compound & symmetry & case & theory & remark & result \\
\hline
ZnSiSb2 & Pna21 & - & PBEsol & without LO-TO splitting & highest optical phonon frequency at Γ 346 1/cm \\
Hf2Mn3Ga & R-3m, #166 & (0001) biaxial strain, ε = +0.5% & PBEsol & - & density of states N(E) averaged over approximately EF ± 0.2 eV 0.990 states/eV per atom; strain energy Es 0.865 meV atom⁻¹; avg. in-plane stress (+ = tension) 1.871 GPa \\
CdSnGe2P4 & I-4, #82 & - & PET-OMat-S (machine-learned potential) & without LO-TO splitting & highest optical phonon frequency at Γ 322 1/cm \\
FePdRhGe & F-43m, #216 & - & r2SCAN & - & total magnetic moment per atom 0.9 μB/atom \\